ferroelectric orthorhombic hafnium oxide; PBEsol; depth of the self-trapped electron's level by the polaron equations 1.12 eV; largest move of an atom round the self-trapped electron 0.260 Å; root-mean-square radius of the self-trapped electron 3.1 Å; electron self-trapping energy by the polaron equations 0.31 eV; depth of the self-trapped hole's level by the polaron equations 1.79 eV; largest move of an atom round the self-trapped hole 0.17 Å